First-principles data

Compound, Symmetry, Method, Result
K2Li2SeS, P4mm, HSE, calculated band gap 3.80 eV
Ta2Nb2Mn, I4/mmm, r²SCAN, magnitude of the Nb quadrupole coupling constant 18.2 MHz; max. NQR freq. (Nb) 3.03 MHz; EFG Vzz (Mn) -3.45 ×10²¹ V/m²; EFG asymmetry parameter η at the Mn site 0.00; magnitude of the Mn quadrupole coupling constant 27.5 MHz; max. NQR freq. (Mn) 8.26 MHz
KPbAs, P6_3mc, r2SCAN shifted to the HSE06 gap with spin–orbit coupling, static refractive index n(0) 3.40; ε∞ 11.6; refractive index at 589 nm 3.68; long-wavelength birefringence 0.633; refractive-index anisotropy at 589 nm 1.157; threshold energy for direct absorption of 1 per micrometer 0.52 eV
Ba3TaAs3O, Pnma, r2SCAN+rVV10, energy separation between the two highest valence bands 0.01 eV